DFT-LDA gives merenskyite (PdTe2) a DOS near EF (about ±0.2 eV) of 0.493 states/eV per atom and an average Fermi velocity of 6.515 10⁵ m/s.
DFT (r2SCAN) gives SrLaAg2Si2 (P-3m1) a DOS near EF (about ±0.2 eV) of 0.416 states/eV per atom.
hybrid DFT (HSE06) predicts that Mo3Bi (Pm-3n) (remark: doubtful) has a DOS near EF (about ±0.2 eV) of 0.442 states/eV per atom.
r²SCAN+SOC predicts that TiWCN (I41md) has a DOS near EF (about ±0.2 eV) of 0.484 states/eV per atom.
r²SCAN+rVV10 predicts that Sc3NiAu2 (P4/mmm) has a DOS near EF (about ±0.2 eV) of 0.648 states/eV per atom.
r²SCAN+rVV10 gives Ti3Ag4 (I4/mmm) a DOS near EF (about ±0.2 eV) of 0.449 states/eV per atom, a spin polarisation in the vicinity of the Fermi level of -1.04 % and a highest spin moment of any atom of 0.740 Bohr magnetons.
hybrid DFT (HSE06) gives In2Au3Sb5 (R3m) a DOS near EF (about ±0.2 eV) of 0.446 states/eV per atom.
HSE12s predicts that SrIrGe2 (R-3m) (biaxially strained by +2.25% in the (0001) plane) has a DOS near EF (about ±0.2 eV) of 0.593 states/eV per atom, an average Fermi velocity of 4.276 10⁵ m/s, a strain energy per atom of 14.66 meV/atom and a mean in-plane stress σ∥ (positive = tensile) of 4.615 GPa.